DFT results

Crystal; Space group; Case; Theory; Remark; Result
Co; P63/mmc; step along [0001] on the (10-10) surface, unreconstructed, terrace ending in a close pair of planes, one layer high, from the vicinal (4-1-30) surface with terraces 8.6 Å wide, second lowest-energy edge termination in PBEsol, whose least coordinated atom is Co with 5 neighbours, for the Co atom with 5 neighbours within 2.92 Å; PBEsol; -; "z − z_bulk (z along the outward normal of the vicinal surface) -0.21 Å; average relative bond-length change Δd/d_bulk -4.0 %; centroid of the occupied d-projected DOS with respect to EF -1.98 eV; local magnetic moment 1.90 μ_B"
Ta; Im-3m; kink in the step along [1-11] on the (110) surface, unreconstructed, from the vicinal (13 11 -4) surface with kinks 9.5 Å apart and terraces 9.6 Å wide, for the Ta atom with 11 neighbours within 3.41 Å; PBEsol; -; "z − z_bulk (z along the outward normal of the vicinal surface) -0.02 Å; average relative bond-length change Δd/d_bulk -0.8 %; centroid of the occupied d-projected DOS with respect to EF -1.60 eV"
rhodium (211); Fm-3m, cubic; surface relaxed with 1×1 periodicity, 15.5 Å slab terminated at a 0.78 Å interplanar gap, Rh lying 0.71 Å inward of the highest surface atom; r2SCAN; r2SCAN probably overstates the clean faces' magnetism; "z − z_bulk (z along the outward surface normal) -0.08 Å; displacement parallel to the surface from the ideal bulk site 0.01 Å; QTAIM atomic charge -0.01 e; d_min(Rh-Rh) 2.633 Å"
NiSi; Pnma; (100) surface, MnP-type structure, axes b < a < c, 15.3 Å slab, relaxed in the 1×1 cell, cut between atomic planes 0.73 Å apart, with Si outermost on both sides, for the Si atom 1.65 Å below the outermost atom; r2SCAN; may depend on the slab's thickness; "z − z_bulk (z along the outward surface normal) 0.09 Å; displacement parallel to the surface from the ideal bulk site 0.01 Å; QTAIM atomic charge 0.65 e; d_min(Si-Ni) 2.215 Å"
CuPd (111); Pm-3m, cubic; 15.5 Å slab cleaved between layers 0.86 Å apart to expose Cu and Pd on opposite faces, positions optimized in the 1×1 cell, uppermost copper atom of the copper face; r2SCAN; -; "z − z_bulk (z along the outward surface normal) -0.17 Å; displacement parallel to the surface from the ideal bulk site 0.00 Å; QTAIM atomic charge 0.20 e; d_min(Cu-Pd) 2.46 Å"
indium nitride (10-10); P6_3mc, hexagonal; wurtzite phase, slab thickness 18.4 Å, relaxation in a 1×1 cell, interlayer spacing at the cut 2.05 Å, mixed In–N termination on both sides, N at a depth of 1.02 Å from the outermost atom; r2SCAN; -; "z − z_bulk (z along the outward surface normal) 0.00 Å; displacement parallel to the surface from the ideal bulk site 0.02 Å; QTAIM atomic charge -1.50 e; d_min(N-In) 2.122 Å"
ruthenium aluminide; Pm-3m, cubic; kink in the [1-11]-oriented step on the (110) surface, non-reconstructed vicinal (10 7 -2), kinks 12.0 Å apart, terraces 8.9 Å wide, Al-poor kink (ΔN_Al = −0.5 vs. crystal plus terraces), averaged over Ru sites with CN = 12 (cutoff 3.09 Å); PBEsol; -; "z − z_bulk (z along the outward normal of the vicinal surface) 0.12 Å; average relative bond-length change Δd/d_bulk 0.4 %; centroid of the occupied d-projected DOS with respect to EF -2.12 eV"
strontium titanate (111); Pm-3m, cubic; cubic perovskite structure, 15.8 Å slab, relaxed in the 1×1 cell, a cut that shares one atomic plane's atoms between the two sides, with O outermost on one side and Sr and O on the other, on the side cut with Sr and O outermost, for the O atom 2.14 Å below the outermost atom; r2SCAN; "in r2SCAN the structure is unstable, or nearly so, even before it's strained; may depend on the slab's thickness"; "z − z_bulk (z along the outward surface normal) 0.35 Å; displacement parallel to the surface from the ideal bulk site 0.31 Å; QTAIM atomic charge -1.36 e; d_min(O-Ti) 1.916 Å"
Ru; P63/mmc; close-packed steps (A and B in turn) on the (0001) surface, unreconstructed, one layer high, from the vicinal (01-19) surface with terraces 10.5 Å wide, with two sorts of step in turn, for the Ru atom with 11 neighbours within 3.15 Å; PBEsol; -; "z − z_bulk (z along the outward normal of the vicinal surface) 0.04 Å; average relative bond-length change Δd/d_bulk -0.1 %; centroid of the occupied d-projected DOS with respect to EF -3.09 eV"
HfB2; P6/mmm; (0001) surface, AlB2-type structure, 17.4 Å slab, relaxed in the 1×1 cell, cut between atomic planes 1.74 Å apart, with B outermost on one side and Hf on the other, on the side cut with B outermost, for the outermost B atom; r2SCAN; r2SCAN probably overstates the clean faces' magnetism; "z − z_bulk (z along the outward surface normal) -0.08 Å; displacement parallel to the surface from the ideal bulk site 0.00 Å; QTAIM atomic charge -0.46 e; d_min(B-B) 1.811 Å; local magnetic moment 0.00 μ_B"
NbAl3; I4/mmm; (101) surface, D022 structure, 17.5 Å slab, relaxed in the 1×1 cell, cut between atomic planes 0.87 Å apart, with Al outermost on both sides, on one of the slab's two faces, for the Nb atom 0.78 Å below the outermost atom; r2SCAN; r2SCAN probably overstates the clean faces' magnetism; "z − z_bulk (z along the outward surface normal) -0.02 Å; displacement parallel to the surface from the ideal bulk site 0.05 Å; QTAIM atomic charge -0.48 e; d_min(Nb-Al) 2.677 Å"
zirconia (010); P2_1/c, monoclinic; baddeleyite structure (a < b < c, monoclinic angle β = 99°), 15.7 Å slab relaxed in 1×1, cleavage plane between layers 0.08 Å apart, O termination on both surfaces, O atom at depth 0.01 Å from the outermost atom; r2SCAN; "may depend on the slab's thickness; the slab may have begun to change phase, so it may depend on the thickness"; "z − z_bulk (z along the outward surface normal) 0.00 Å; displacement parallel to the surface from the ideal bulk site 1.05 Å; QTAIM atomic charge -1.24 e; d_min(O-Zr) 1.989 Å"
cobalt disilicide; -; [11-2]-oriented open step edge on the (111) face, CaF2-type, no reconstruction, terrace ending in a complete Si-Co-Si sandwich, step one layer high, (597) vicinal, terrace width 13.2 Å, next-lowest-energy PBEsol edge termination at intermediate chemical potentials, lowest coordination 5 (Si), stoichiometric, Si site with CN 8 (cutoff 2.76 Å); PBEsol; -; "z − z_bulk (z along the outward normal of the vicinal surface) 0.07 Å; average relative bond-length change Δd/d_bulk 0.4 %"
titanium diboride (10-10); P6/mmm, hexagonal; AlB2-type structure, relaxed 1×1 slab of 15.7 Å, cut between atomic planes spaced 0.87 Å, one face ending in B and the other in Ti, Ti-terminated face, Ti atom farthest out; r2SCAN; r2SCAN probably overstates the clean faces' magnetism; "z − z_bulk (z along the outward surface normal) -0.12 Å; displacement parallel to the surface from the ideal bulk site 0.00 Å; QTAIM atomic charge 1.29 e; d_min(Ti-B) 2.282 Å"